DFT results

We ran DFT (r2SCAN) on Ta5Mn4Rh [P4/mmm] and found that its enthalpy of formation is -0.17 eV atom⁻¹.

When the (110) face of ThNiPb [F-43m] (7.0 Å film) is calculated with DFT (r2SCAN), the mean nearest-neighbour distance is 2.745 Å, the distance between the top and bottom atomic planes of the slab is 4.964 Å and the shortest interatomic distance is 2.637 Å.